| Crystal | System | Theory | Remark | Oxygen-17 quadrupolar coupling C_Q [MHz] | Electric field gradient asymmetry parameter |
|---|---|---|---|---|---|
| amorphous InGaZnO4 of low density (5.53 g/cm³) | O atom (bonded to 1 Ga and 2 Zn; 3.27 Å from the defect) at an O vacancy (charge 0; the missing O was bonded to 1 Ga and 2 Zn; nearest metals Zn at 1.7 Å, Ga at 1.9 Å, Zn at 2.5 Å, Zn at 3.3 Å and Ga at 3.8 Å) | r2SCAN meta-GGA | such values missed their lab check; a learned potential made the glass; it may ionize in a larger cell | 5.13 | 0.42 |